{"formula": "monoclinic Ag2In2TeSe3", "sg": "C2", "case": "(210) facet", "xc": "r2SCAN+rVV10", "surface energy per unit area [J/m2]": 0.5}
{"formula": "Zr3O", "sg": "R32", "case": "(11-23) surface", "xc": "LDA", "surface energy per unit area [J/m2]": 2.1}
{"formula": "C11b TaNi2", "case": "(001) facet, no spin", "xc": "r2SCAN", "surface energy per unit area [J/m2]": 2.7}
{"formula": "Ba3InAs3", "sg": "Pnma", "case": "(101) surface", "xc": "r2SCAN+rVV10", "surface energy per unit area [J/m2]": 0.6}